First-principles data

Task: estimate the RPBE//rev-vdW-DF2 result for the reaction Mo(NH3)F2* → Mo(NH3)F* + F* on Mo/N-terminated β-Mo2N(001) (remark: this method puts whole depositions too far uphill).
Answer: energy change of the surface reaction, each species adsorbed on its own 0.57 eV

Q: What does GGA-PBEsol give for the step running along the [0001] direction on the (10-10) facet of hexagonal Ru (P6<sub>3</sub>/mmc) (vicinal surface: (6-1-50), unreconstructed, step height: one layer, terrace width: 14.8 Å, terrace termination: short d<sub>12</sub>, edge termination: 2nd lowest PBEsol energy, min. CN: 5 (Ru), site average: Ru atoms with CN 8, r<sub>cut</sub> = 3.15 Å)?
A: The outward relaxation perpendicular to the vicinal surface relative to the bulk-terminated position is -0.12 Å, the mean bond strain with respect to the bulk crystal is -1.4 % and the occupied d-band center relative to the Fermi level is -2.67 eV.

Q: What does PBE0-D3(BJ)//ωB97X-D3(BJ) give for gaseous RhH(NH2)Cl3 (remark: the singlet is spin-contaminated, so the true gap may be twice this; a species has a lower, rearranged form)?
A: The E<sub>S</sub> − E<sub>T</sub> is 8.7 kJ/mol.

Task: estimate the HSE06 at r²SCAN's lattice result for B on Si's site next to interstitial C in 4H-SiC (P63mc) (4H polytype, charge 0, Cs symmetry, local vibrational mode: the highest of 5, shared by the defect's B and C).
Answer: wave number within the harmonic approximation 1402 1/cm

Q: What does ωB97X-D3(BJ) give for the gas-phase ligand exchange MoCp(CO)2(NO) + AlCl3 → MoCl(CO)2(NO) + AlCpCl2?
A: The TS entropy at 298 K and 1 bar relative to separated reactants (singlet pathway, step 1 of 2) is -190.5 J/(mol K) and the zero-point correction to the barrier measured from the separated reactants for step 1 of 2 on the singlet pathway is -0.5 kJ/mol.

Task: estimate the rev-vdW-DF2//r²SCAN+rVV10 result for the reaction [C5H13O2Si]* + Ru(tmm)(CO)3 → [C5H13O2Si]Ru(tmm)(CO)2* + CO (Ru(tmm)(CO)3 = tricarbonyl(trimethylenemethane)ruthenium) at a full inhibitor layer of trimethoxy(propyl)silane (bound by Si(nPr)(OMe)3 + H* → SiC5H13O2* + CH4O; 2.5 per nm²), less one molecule per cell, on OH-terminated amorphous HfO<sub>2</sub> (6.7 OH nm⁻²) (1.19 nm² surface unit cell) (remark: not checked against measurements; an unconfirmed saddle; one patch of a glass that a learned potential made).
Answer: transition-state energy relative to the separated reactants 1.30 eV and barrier height measured from the adsorbed state 1.91 eV

Q: What does GGA-PBEsol give for the (41-53) twin boundary in WC-type MoP (remark: not checked against measurements)?
A: The work of separation of the interface is 3.05 J/m².

Task: estimate the transition-state theory on HSE06-D3(BJ)//r²SCAN+rVV10 result for the reaction O-H* + HfCl4 → O-HfCl3* + HCl at a full inhibitor layer of aniline (bound by aniline + OH* → C6H6N* + H2O; 2.3 per nm²) on hydroxylated monoclinic ZrO2(-111), with 4.5 bridging OH per nm² (1.33 nm² cell, gas at 10 Pa) (remark: not checked against measurements; an unconfirmed saddle; with estimated vibrations).
Answer: log10 of the probability of reaction per gas-surface collision at 250 °C 0.0

Task: estimate the PBEsol on r²SCAN+rVV10 geometries result for a free-standing (001)-oriented anatase TiO<sub>2</sub> film (I41/amd, 8 cation layers thick) (unpassivated) (remark: not checked against measurements; these methods wrongly put other TiO2 phases below rutile).
Answer: energy above the bulk P42/mnm rutile phase 181.0 meV per cation and energy of the parent bulk crystal relative to bulk rutile (P42/mnm) -63.4 meV per cation

Q: What does r²SCAN+rVV10 give for the etch step (*Si)SiCl3 + HCl(g) → *SiH + SiCl4(g) (HCl breaking the last Si-Si back bond; once the site has reacted with 2 HCl) on Si(100)-(2×1), with one Cl on each dimer atom (1.18 nm² cell) (remark: not checked against measurements; includes the strain of a crowded layer)?
A: The adsorption energy of the unreacted molecule (negative = exothermic) is -0.17 eV.

Q: What does r²SCAN molecular dynamics give for the recoil ejection of O from the surface of initially bare TiN(100), then modified (N replaced by O: 8.4 per nm²) (outward normal impulse on the oxygen atom, bound to the surface via 5 titanium neighbors and recessed 0.18 Å from the highest atom, recoil energy 9.712 eV, one trajectory in a 0.71 nm² cell at 0 K)?
A: The atomic-sphere magnetic moment of the O at t = 49.93 fs is 1.10 μB and the atomic-sphere magnetic moment of the O at t = 60.57 fs is 1.16 μB.

Task: estimate the LAK on r²SCAN geometries result for an O atom (bonded to 3 Ga at 1.86 to 1.91 Å) in amorphous InGaO_x (In/Ga = 1/2) (quenched, defect-free, sample ID 2) (remark: such values missed their lab check; a learned potential made the glass).
Answer: nuclear quadrupole coupling constant C_Q of ¹⁷O 6.34 MHz

Q: What does a mean-field microkinetic model on r²SCAN+rVV10//rev-vdW-DF2 (worse than guessing on published processes) give for thermal atomic layer deposition of Ir on Ir(111) from IrCl(CO)<sub>3</sub> and SiH(CH<sub>3</sub>)<sub>3</sub>, with IrCl(CO)<sub>3</sub> dosed first (doses: 10 Pa for 2 s then 100 Pa for 10 s, with 5 s purges) (remark: this model missed its lab check; the model has no sink for the precursor's carbon, so any that stays limits growth; no growth of Ir, with solid C favoured; that may be false, as this functional puts deposition too far uphill)?
A: The net Ir loading per cycle at T = 200 °C is 0.00 atoms/nm², the net Ir loading per cycle at T = 300 °C is 0.00 atoms/nm² and the net Ir loading per cycle at T = 400 °C is 0.00 atoms/nm².

Q: What does r²SCAN+rVV10 give for β-Si<sub>3</sub>N<sub>4</sub>(0001) with 6.0 F and 6.0 NH per nm² and adsorbed XeF<sub>2</sub> (adsorbed without dissociation, 0.67/nm²) (remark: at best metastable, as a reacted form is lower in r2SCAN+rVV10)?
A: The shortest donor-H-to-acceptor distance in N-H···F hydrogen bonds from the surface is 2.14 Å and the largest change in Xe–F bond distance upon adsorption is 0.034 Å.

Task: estimate the rev-vdW-DF2 result for the reaction Mo(acac)* → Mo* + acac* on Mo(111) (acac: acetylacetonate) (remark: this method puts whole depositions too far uphill).
Answer: energy change of the surface reaction, each species adsorbed on its own -0.07 eV

Task: estimate the r²SCAN+rVV10 result for a full inhibitor layer of CF3C2H4SH (bound by CF3C2H4SH + OH* → C3H4SF3* + H2O) on amorphous SiO2 with 4.1 OH per nm² (1.45 nm² cell, 3.4 molecules per nm²) (remark: this method missed its lab check on layers' densities and losses; one patch of a glass that a learned potential made; the full layer is unfavourable at 200 °C and 100 Pa; the slab has a lower form; this layer may not form).
Answer: mean reaction energy per molecule 0.42 eV and ΔE<sub>rxn</sub> for re-adsorbing the most weakly bound molecule 0.46 eV

Q: What does HSE06 hybrid DFT give for Au<sub>i</sub> diffusion in zinc blende GeSi (an ordered alloy, path: the lowest for long-range travel, charge -1) (remark: a rival form or path lies close; not checked against measurements)?
A: The activation volume for migration (positive when the barrier increases with pressure) is 0.1 Å^3, the ∂E<sub>m</sub>/∂ε<sub>biax</sub> in the (001) plane, tensile strain positive is 0 meV/%, the minimum strain derivative of the migration barrier over orientations, uniaxial stress along [110] (tensile strain positive) is -59 meV/% and the max. dE_m/dε over orientations (uniaxial stress ∥ [110], tensile ε > 0) is 59 meV/%.

Task: estimate the r²SCAN ΔSCF on r²SCAN+rVV10 geometries result for a surface Rh atom (bonded to H and 9 Rh; level with the adsorbate-free surface's top heavy atom; one of 6 alike) beside reacted SiH4 (split into SiH (on Rh) and 3 × H (on Rh)) on adsorbate-free Rh(111) (surface concentration Γ = 1.01 nm⁻²) (remark: its lab check passed, but had no case like this; other products may be lower).
Answer: Rh 3d5/2 core-level binding energy relative to E<sub>F</sub> (calibrated against one experimental peak) 306.83 eV, Rh 3d5/2 binding energy shift relative to the substrate peak -0.39 eV, Rh 3d5/2 initial-state shift vs. the substrate line -0.44 eV and final-state relaxation term in BE(Rh 3d5/2) − BE(substrate Rh 3d5/2) 0.05 eV

Q: What does PW6B95-D3(BJ)//ωB97X-D3(BJ) give for the gas-phase ligand exchange NbCl5 + SiH2Cl2 → NbHCl4 + SiHCl3 (remark: not checked against measurements)?
A: The enthalpy change of the reaction at 298 K is 11.7 kJ/mol.

Q: What does r²SCAN + T-matrix and Boltzmann transport give for In-site Bi in InP (charge q = 0, n<sub>def</sub> = 1×10²⁰ cm⁻³) (remark: this method missed its lab check)?
A: The average phonon-defect scattering rate at 0.5 THz due to the mass difference only is 0.038 ns⁻¹, the average phonon-defect scattering rate at 1 THz due to the mass difference only is 1.3 ns⁻¹, the average phonon-defect scattering rate at 1.5 THz due to the mass difference only is 36 ns⁻¹, the average phonon-defect scattering rate at 2 THz due to the mass difference only is 25 ns⁻¹ and the average phonon-defect scattering rate at 3 THz due to the mass difference only is 14 ns⁻¹.

Task: estimate the RPBE + transition-state theory with r²SCAN vibrations result for the Al self-interstitial in cubic Al<sub>2</sub>Sc (Fd-3m) (remark: the same calculation in r2SCAN missed its lab check on diffusion in compounds; a lower path may exist).
Answer: log₁₀ of the defect's own diffusivity (cm²/s, not multiplied by defect concentration) at 300 °C -2.8

Task: estimate the ωB97M-V//ωB97X-D3(BJ) result for gaseous TeBr2 (name: tellurium dibromide).
Answer: Te 5p component of the MO emptied upon vertical ionization 74 %, Br 4p component of the MO emptied upon vertical ionization 25 % and √⟨r²⟩ of the orbital emptied upon vertical ionization 1.9 Å

Q: What does r²SCAN+rVV10//rev-vdW-DF2 give for AlH<sub>3</sub>* on Al/Ni-terminated NiAl(110) (remark: the same calculation in rev-vdW-DF2 missed its lab check on binding energies)?
A: The adsorption Gibbs free energy ΔG<sub>ads</sub>(T, p) at T = 200 °C and p = 10 Pa, harmonic approximation is -1.29 eV, the adsorption Gibbs free energy ΔG<sub>ads</sub>(T, p) at T = 300 °C and p = 10 Pa, harmonic approximation is -1.04 eV and the adsorption Gibbs free energy ΔG<sub>ads</sub>(T, p) at T = 400 °C and p = 10 Pa, harmonic approximation is -0.80 eV.

Task: estimate the r2SCAN meta-GGA result for an O atom (of a hydroxyl; neighbours Zn at 2.02 Å (which has 5 O), Zn at 2.06 Å (5 O), In at 2.22 Å (6 O); H at 0.973 Å; 0.97 Å from the defect) at interstitial H (charge -1; as a hydroxyl; nearest metals Zn at 2.4 Å, Zn at 2.5 Å, Ga at 2.5 Å, Ga at 2.5 Å and In at 2.8 Å) in amorphous InGaZnO4 (remark: such values missed their lab check; a learned potential made the glass; metals trap two of the electrons, and in HSE06 such forms are almost never as stable as charge +1).
Answer: nuclear quadrupole coupling constant C_Q of ¹⁷O -5.44 MHz and electric field gradient asymmetry parameter 0.44

Task: estimate the PBEsol on r²SCAN+rVV10 geometries result for TiO<sub>2</sub>:Pb (rutile, 1 Pb_Ti + 1 V_O in 16 f.u.) (minimum-energy configuration among those examined, no residual stress, sp. gr. Cm, rutile parent-cell axes (a ≤ b)) (remark: not checked against measurements; the rutile cell is partly reconstructed; the rutile cell can't hold a distortion that may lower it).
Answer: a-axis Born effective charge averaged over the O atoms -2.93 e, mean Born effective charge Z*<sub>bb</sub> of O -2.93 e and mean cc component of the Born effective charge tensor of O -3.55 e

Task: estimate the HSE06 ΔSCF result for a Si atom (bonded to 3 C at 2.00 to 2.02 Å; 0.0 Å from the defect's centre; 0.4 Å into the 4H-SiC from the interface at the Si face (0001) of 4H-SiC) at a Si dangling bond (backed by three C) (charge -1; 0.4 Å into the 4H-SiC from the interface at the Si face (0001) of 4H-SiC) in a stack of SiO2 on the polar faces of 4H-SiC (model 3) (remark: atoms' shifts narrowly missed their lab check; one small model of the interface; the frozen core made Si's shifts 12% too large in test molecules).
Answer: Si 2p core-level shift relative to the same atom in the defect-free structure -2.12 eV

Q: What does r2SCAN meta-GGA give for the Σ29 (730)[001] symmetric tilt grain boundary in fcc Cu (remark: this method missed its lab check)?
A: The grain boundary energy is 1.08 J/m² and the interfacial excess volume per unit area is 0.34 Å.

Q: What does r2SCAN meta-GGA give for an O atom (bonded to 1 In and 3 Zn; 3.82 Å from the defect) at an O vacancy holding two H (charge +2; as one H on metal and a hydroxyl; the missing O was bonded to 1 In, 1 Ga and 2 Zn; nearest metals Ga at 1.8 Å, Zn at 2.1 Å, In at 2.5 Å, Zn at 2.9 Å and Zn at 3.5 Å) in amorphous In-Ga-Zn oxide (In:Ga:Zn = 4:2:3) (remark: such values missed their lab check; a learned potential made the glass)?
A: The nuclear quadrupole coupling constant C_Q of ¹⁷O is -1.31 MHz and the electric field gradient asymmetry parameter is 0.71.

Q: What does r2SCAN meta-GGA give for an O atom (bonded to 3 In and 1 Zn; 3.88 Å from the defect) at an O vacancy (charge +2; the missing O was bonded to 4 In and 1 Zn; nearest metals Zn at 2.2 Å, In at 2.5 Å, In at 2.6 Å, In at 2.7 Å and In at 2.8 Å) in amorphous InZnO_x (In/Zn = 5/1) (remark: such values missed their lab check; a learned potential made the glass)?
A: The nuclear quadrupole coupling constant C_Q of ¹⁷O is -1.82 MHz and the electric field gradient asymmetry parameter is 0.51.

Task: estimate the r²SCAN ΔSCF result for O-site F in monoclinic HfO<sub>4</sub>Zr (Pc) (polar orthorhombic phase, Hf and Zr in alternate (001) planes, charge +1, on the O site with 2 Hf at 2.04 to 2.13 Å and 1 Zr at 2.17 Å, atom: O with 2 Hf at 2.11 to 2.14 Å and 2 Zr at 2.17 to 2.30 Å, 4.2 Å from the defect) (remark: such values missed their lab check).
Answer: ΔE<sub>B</sub>(O 1s) relative to the same site in the perfect lattice 0.37 eV, O 1s binding energy minus its site-averaged value in the defect-free lattice 0.58 eV, initial-state contribution to the O 1s core-level shift relative to the same site in the perfect crystal 0.33 eV and screening contribution to the O 1s binding-energy shift with respect to the corresponding site in the pristine crystal 0.04 eV

Q: What does scalar-relativistic LDA give for a two-atom system of uncharged Co and Se in free space (lowest-energy electronic solution found, head-on encounter, energy as E<sub>CM</sub>) (remark: not checked against measurements)?
A: The turning-point distance for a collision energy of 1000 eV is 0.562 Å and the turning-point distance for a collision energy of 3000 eV is 0.3921 Å.

Task: estimate the GGA-PBEsol result for Co on Ti's site in TiSi (Pnma) (remark: it's magnetic in only some functionals).
Answer: local magnetic moment of the Co defect atom, positive when parallel to the cell's total moment 0.00 μB